GGA-PBEsol predicts that Mg3Zn4Se7 (R3m) has a ΔEf of -0.89 eV atom⁻¹.

HSE predicts that WNi3Cd2 (P4/mmm) has a ΔEf of 0.12 eV atom⁻¹.

BEEF-vdW predicts that Au3In (P4/mmm) has a ΔEf of -0.08 eV atom⁻¹.

rVV10 predicts that AuTiCl6 (P-1, #2) has a ΔEf of -1.20 eV atom⁻¹.

HSE gives CaB2TiO6 (R-3c, #167) a ΔEf of -2.93 eV atom⁻¹.

MS1 gives WTaCN (P-6m2, #187) a ΔEf of -0.41 eV atom⁻¹.

HSE predicts that Si2C3 (C2/m, #12) has a ΔEf of 0.63 eV atom⁻¹.

GGA-PBEsol predicts that AgNa2YCl6 (R3) has a ΔEf of -1.77 eV atom⁻¹.

DFT-LDA gives ZnYMgCa (P4mm, #99) a ΔEf of -0.20 eV atom⁻¹.

PET-OMAD-S (machine-learned potential) predicts that SrSc3Zn2 (P4/mmm) has a ΔEf of -0.12 eV atom⁻¹.

r²SCAN predicts that AlIn2Sb3 (Cm, #8) has a ΔEf of 0.02 eV atom⁻¹.

MACE-MPA-0 (machine-learned potential) gives AgScTe2 (R3m, #160) a ΔEf of -0.83 eV atom⁻¹.

optB86b-vdW predicts that SnAu4Pd (C2/m, #12) (remark: doubtful: it includes the strain energy of another functional's geometry) has a ΔEf of -0.13 eV atom⁻¹.

LAK gives CsSrI3 (Cmcm) (remark: doubtful: it includes the strain energy of another functional's geometry) a ΔEf of -2.05 eV atom⁻¹.

GGA-PBEsol gives CdCu2GeSTe3 (Cm, #8) a ΔEf of -0.19 eV atom⁻¹.

AM05 gives Pt5Ru (C2/m, #12) (remark: doubtful: it includes the strain energy of another functional's geometry) a ΔEf of 0.02 eV atom⁻¹.

r²SCAN+SOC predicts that ordered Cd0.5Hg0.25Zn0.25S (Pmm2, #25) has a ΔEf of -0.71 eV atom⁻¹.

GGA-PBEsol predicts that InGa2P2As (I-4m2) has a ΔEf of -0.29 eV atom⁻¹.

r²SCAN predicts that TiMgN2 (I4_1/amd, #141) has a ΔEf of -1.53 eV atom⁻¹.

SevenNet-0+D3(BJ) (machine-learned potential) predicts that YLuPAsO8 (I-4m2) has a ΔEf of -2.81 eV atom⁻¹.

PET-OMat-S (machine-learned potential) gives RuIrCaGe2 (I-4m2, #119) a ΔEf of -0.60 eV atom⁻¹.

HSE predicts that ZrTiNb2Si2 (P4mm) has a ΔEf of -0.73 eV atom⁻¹.

PET-OMat-S (machine-learned potential) predicts that Na4Cd2S2TeSe (Cm) has a ΔEf of -0.88 eV atom⁻¹.

SevenNet-0 (machine-learned potential) gives HgPb2SSe2 (P3m1, #156) a ΔEf of -0.35 eV atom⁻¹.